{"formula": "amorphous InGaZnO4", "case": "Zn atom (bonded to 5 O; to 4 O without the defect; 3.71 Å from the defect) at an O vacancy holding one H (charge -1; as H on metal; the missing O was bonded to 1 In and 2 Ga; nearest metals Ga at 1.5 Å, Zn at 1.6 Å, Zn at 2.3 Å, Ga at 2.5 Å and Ga at 3.0 Å)", "xc": "r2SCAN", "remark": "not checked against measurements; a learned potential made the glass; metals trap two of the electrons, and in HSE06 such forms are almost never as stable as charge +1; without the cell's charged background, about 0.2 eV higher per unit of positive charge; with the core hole its sign may differ", "initial-state Zn 1s core-level shift (CLS) from the mean Zn binding energy in the defect-free film [eV]": -0.05, "ΔE_B(Zn 1s, initial state) with respect to the same site in the defect-free cell [eV]": -0.09}